DFT results

rev-vdW-DF2 run on amorphous SiO2 surface model (OH coverage = 4.1 nm⁻²), band of the bend of CH bonded to two C and Hf (the 5th highest in wavenumber of 6 such; 2 modes per cell) at the reacting site after the step O-H* + O-Hf(C5H5)(NMe2)2* → (O)2Hf(C5H5)(NMe2)* + HNMe2 (earlier: HfCp(NMe2)3 binds at O-H and loses NMe2 as HNMe2), lateral cell size 1.5 nm² (remark: such values missed their lab check in r2SCAN+rVV10; one small patch, and a learned potential made the glass; the product may have lower forms) finished: harmonic wavenumber (intensity-weighted mean) = 891 cm-1
rev-vdW-DF2 run on AlN(10-10) with NH2 and H coadsorbed one per site on all first-layer Al and N atoms respectively, band of the bend of NH bonded to three Al (the higher in wavenumber of 2 such; one mode per cell) at the reacting site after the step N-H* + MoO2Cl2 → N-MoO2Cl* + HCl, lateral cell size 0.9 nm² (remark: the product may have lower forms) finished: harmonic wavenumber = 1014 cm-1
r2SCAN+rVV10 run on NH2/NH-terminated β-Si3N4(0001) (6.0 NH2 nm⁻², 6.0 NH nm⁻²), band of the Mo-C stretch of C bonded to Mo and O (the higher in wavenumber of 2 such; one mode per cell) at the reacting site after the step Mo(CO)6 → Mo(CO)5* + CO, lateral cell size 1.5 nm² (remark: such values missed their lab check in r2SCAN+rVV10; the product may have lower forms) finished: harmonic wavenumber = 475 cm-1, harmonic wavenumber with D in place of H = 475 cm-1
RPBE at r2SCAN's lattice run on zinc blende Si0.5Ge0.5, O in an interstitial position (O_i), an ordered alloy, charge 0, Cs symmetry, local vibrational mode: the highest of 2, mainly a stretch of Si-O finished: harmonic wavenumber (64-site cell, one k-point) = 967 cm-1
RPBE at r2SCAN's lattice run on monoclinic hafnium oxide (P21/c, No. 14), Al–H defect pair (Al_Hf–H_i), charge -2, C1 symmetry, local vibrational mode: the highest of 3 finished: harmonic wavenumber = 1389 cm-1
HSE06 at r2SCAN's lattice run on periclase (magnesium oxide), B–Na defect pair (BMg–NaMg), charge 0, Cs symmetry, local vibrational mode: the 2nd highest of 4 (remark: its lab check passed, but had no case like this) finished: harmonic wavenumber = 1129 cm-1
DFT (r2SCAN) run on zinc blende aluminum arsenide, vacancy–H defect pair (Va_As–H_i), charge -2, Cs symmetry, local vibrational mode: the highest of 4, mainly a stretch of Al-H (remark: rough, as the stretch pulls hard on its neighbours) finished: harmonic wavenumber = 1859 cm-1, harmonic wavenumber (64-site cell, one k-point) = 1876 cm-1, harmonic wavenumber (D in place of the defect's H) = 1327 cm-1
rev-vdW-DF2 run on Ge(100)-(2×1) surface made up of H–Ge–Ge–OH dimers with all OH groups on one side of the row, band of the antisymmetric C-H stretch of CH3 bonded to N (the 3rd highest in wavenumber of 3 such; 4 modes per cell) at the reacting site after the step O-H* + Hf(NEtMe)4 → O-Hf(NEtMe)3* + HNEtMe, lateral cell size 1.3 nm² (remark: the product may have lower forms) finished: harmonic wavenumber (intensity-weighted mean) = 2908 cm-1
DFT (PBEsol) run on Si(001)-(2×1) surface terminated with hydrogen except at the reaction site, band of the umbrella of GeH3 bonded to Ge (one mode per cell) at the reacting site before the step GeH3* → GeH* + H2(g) (at the two atoms of one dimer (Ge-GeH3 and Ge-H)), lateral cell size 2.4 nm² finished: harmonic wavenumber = 729 cm-1
ωB97X-D3(BJ) run on gaseous SnFI2⁺, singlet, cation of: fluorodiiodotin finished: harmonic wavenumber (mode 1 of 6 in ascending order) = 56 cm-1, harmonic wavenumber (mode 2 of 6 in ascending order) = 96 cm-1, harmonic wavenumber (mode 3 of 6 in ascending order) = 134 cm-1, harmonic wavenumber (mode 4 of 6 in ascending order) = 208 cm-1, harmonic wavenumber (mode 5 of 6 in ascending order) = 309 cm-1, harmonic wavenumber (mode 6 of 6 in ascending order) = 693 cm-1
DFT (PBEsol) run on adsorbate-free α-Al2O3(0001), band of the symmetric N-C stretch of CH3 bonded to N (mixed with the rock of CH3 bonded to N; one mode per cell) at the reacting site after the step SiMe3(NMe2) → SiMe3* + NMe2*, lateral cell size 1.4 nm² (remark: such values missed their lab check in r2SCAN+rVV10; the product may have lower forms) finished: harmonic wavenumber = 987 cm-1
ωB97X-D3(BJ) run on gaseous GeFCl⁺, doublet, cation of: chlorofluorogermylene finished: harmonic wavenumber (mode 1 of 3 in ascending order) = 171 cm-1, harmonic wavenumber (mode 2 of 3 in ascending order) = 460 cm-1, harmonic wavenumber (mode 3 of 3 in ascending order) = 789 cm-1